First-principles data

Crystal; Symmetry; System; Method; RMS displacement of V along one axis at 298 K (r2SCAN+U) [angstrom]
VBO₄; P3₁21, #152; element: V; r2SCAN+U, harmonic; 0.077
yttrium vanadium oxide (YVO₄); I4₁/amd, #141; element: V; r2SCAN+U, harmonic; 0.067